| compound | space group | case | theory | remark | surface formation energy [J m-2] | observed |
|---|---|---|---|---|---|---|
| B2 CsCl (1 1 0) surface | - | thickness t = 17.3 Å | DFT-PBE | doubtful: it includes the strain energy of another functional's geometry | 0.12 | - |
| InGa₂PAs₂ (1 0 0) surface | No. 119 | thickness t = 4.0 Å | DFT-PBEsol | - | 0.54 | - |
| InGaSb2 | P3m1 | (11-20) surface, 6.7 Å film | DFT (r2SCAN) | doubtful: it includes the strain energy of another functional's geometry | 0.42 | - |
| Fe2Co | Fmmm | (010) surface, 6.0 Å film | EAM (force field) | - | 1.67 | - |
| orthorhombic PtGe (0 1 0) surface | - | thickness t = 5.6 Å | PET-OMAD-S (machine-learned potential) | - | 1.37 | - |
| α-cristobalite SiO₂ (0 0 1) surface | No. 92 | thickness t = 8.8 Å | DFT (LDA) | doubtful: it includes the strain energy of another functional's geometry | 2.19 | SiO2 (amorphous): mean surface energy 0.26 J/m² (296 K, total surface energy, anhydrous, heat of solution) |
| ZnTe (1 1 0) surface | - | thickness t = 4.4 Å | WC | doubtful: it includes the strain energy of another functional's geometry | 0.35 | surface energy 0.56 J/m² ((110) face, fracture energy, fracture experiments) |
| wurtzite ZnS (10-10) surface | - | thickness t = 16.7 Å | WC | doubtful: it includes the strain energy of another functional's geometry | 0.54 | - |
| ScPO4 | I-4 | (100) surface, 5.7 Å film | MACE-MPA-0 (machine-learned potential) | - | 0.32 | - |
| PbSnTe₂ (11-20) surface | No. 166 | thickness t = 6.9 Å | DFT-PBE | - | 0.40 | - |
| rock-salt LaSb | Fm-3m | (110) surface, 11.4 Å film | DFT-PBE | doubtful: it includes the strain energy of another functional's geometry | 0.93 | - |
| zinc-blende HfC | F-43m | (110) surface, 5.4 Å film | PET-OMAD-S+D3(BJ) (machine-learned potential) | - | 2.43 | HfC (phase not stated): mean surface energy 2.13 J/m² (1723 K, multiphase equilibrium) |